First-principles data

formula; space group; theory; calculated direct gap Eg,dir [eV]
TlNbO4; P2/c; DFT-r2SCAN; 2.757